First-principles data

Q: What does DFT (PBE) give for silver deposited at 0.5 monolayers per second on the (100) face of silver at 290 K and +2% strain?
A: The terrace barrier is 0.469 eV and the descent barrier is 0.453 eV.